Rb13Fe17O32 in I-4 by DFT-HSE06 => computed band gap 2.78 eV
La2PNSe4 in P21/c by DFT-r2SCAN => computed band gap 1.56 eV
Ga4Ge3 in C2/c by DFT-r2SCAN => computed band gap 0.00 eV
BaCeO3 in Pnma by DFT-HSE06 => computed band gap 4.18 eV [measured: optical gap = 3.1 eV (powder, onset of absorption edge, air-annealed, optical transmission)]